tantalum disilicide in P6_222, Be interstitial
functional: r²SCAN
Bader charge of Be: 1.31 e
magnetic moment of Be: 0 μB
relaxation volume: 9.2 Å³
shortest Be-Si distance: 2.04 Å
shortest Be-Ta distance: 2.61 Å